Computed values

* β-BeO: DFT (PBEsol) (remark: without LO-TO splitting) maximum zone-center phonon frequency (no LO-TO splitting) 967 cm⁻¹; vs measured: BeO (bromellite, P63mc): highest zone-centre phonon = 1097 cm⁻¹ (Raman)